First-principles data

HSE06 on r2SCAN+rVV10 geometries predicts that Lu-doped antipolar orthorhombic Pbca ZrO2 with 6.25% Lu on the cation sites and 1.56% charge-compensating O vacancies on the O sites (lattice-matched to the polar phase's (001) plane under -2% biaxial strain, own minimum-energy orientation, cation disorder from a single Zr30Lu2O63 SQS) (remark: not checked against measurements) has a highest filled level relative to the polar Pca21 film's (aligned at the anions) of -0.16 eV and a lowest empty level relative to the polar Pca21 film's (aligned at the anions) of -0.06 eV.

r²SCAN gives cleavage along the (11-20) plane of Zn (P6_3/mmc) (split where the atomic layer spacing is 1.30 Å) a traction (at a rigid opening of 0.15 Å) of 9.16 GPa, a traction (at a rigid opening of 0.3 Å) of 14.0 GPa, a traction (at a rigid opening of 0.45 Å) of 16.2 GPa, a traction (at a rigid opening of 0.56 Å) of 16.6 GPa, a traction (at a rigid opening of 0.6 Å) of 16.5 GPa and a traction (at a rigid opening of 0.8 Å) of 15.4 GPa.

r2SCAN on r2SCAN+rVV10 geometries predicts that a surface W atom (bonded to O and 10 W, and to Cl of the adsorbate; 1.2 Å below the adsorbate-free surface's top heavy atom; one of 2 alike) beside reacted SiMe3Cl (split into C3H9Si (on O) and Cl (on W)) on W(110), with half a layer of O in threefold hollows (2×1) (coverage 0.88 per nm²) (remark: other products may be lower) has a Bader charge of W (ground state) of 0.46 e, a Bader charge of W (with the core hole, counting its charge) of -0.09 e and a range of the initial-state W 4f7/2 shifts over the like atoms (highest less lowest) of 0.08 eV.

r2SCAN molecular dynamics gives the recoil ejection of AlBr2 from the surface of (111) surface of aluminum, initially bare, with 7.3 bromine atoms added per square nanometer (simulated at 0 K in a 0.83 nm² cell, one trajectory: AlBr2 (2 Al-Br bonds to the surface, Al 1.27 Å below the highest atom) kicked as a whole along the outward normal with 3.434 eV, the departing fragment being the kicked atoms plus any ligands held on them, less any that have broken away) a magnetic moment within the departing fragment's atomic spheres (at 31.23 fs) of 0.00 μB, a magnetic moment within the departing fragment's atomic spheres (at 62.4 fs) of 0.00 μB and a magnetic moment within the departing fragment's atomic spheres (at 113.05 fs) of 0.00 μB.